compound & case & method & remark & isotropic ¹¹B hyperfine coupling constant [MHz] & A$_{dip}$(¹¹B) (A∥ = A$_{iso}$ + 2A_dip) [MHz] \\
\hline
hexagonal boron nitride & Si on the B site neighboring Si on the B site (Si$_\text{B}$–Si$_\text{B}$), at the measured lattice, charge +1, spin 1/2, about C1 symmetry, nucleus: B with 3 N at 1.43 to 1.46 Å, 2.63 Å from the atom with the most spin & r2SCAN on HSE06 geometries & in a test radical the isotropic part was over 25% off the all-electron value & -1.45 & 0.57 \\